First-principles data

* rhombohedral SrCuAu4Zn2 [R-3m]: DFT (r2SCAN) real part of the dielectric constant at a wavelength of 633 nm -15, absorptive part ε2 of the complex permittivity for 633 nm light 18